compound & system & functional & remark & ¹⁷⁷Hf HFC principal value A$_{ii}$ (lowest in magnitude) [MHz] & hafnium-177 hyperfine interaction tensor eigenvalue with the middle absolute value [MHz] & hafnium-177 hyperfine interaction tensor eigenvalue farthest from zero [MHz] \\
\hline
monoclinic HfO$_2$ & silicon-aluminum pair ($\mathrm{Si_{Hf}}$–$\mathrm{Al_{Hf}}$), charge 0, spin 1/2, about C1 symmetry, nucleus: Hf with 7 O at 2.05 to 2.20 Å, 2.2 Å from the atom with the most spin & HSE06 & a lower, rearranged state exists; the isotropic part lacks core polarization & -17.1 & -17.7 & -20.2 \\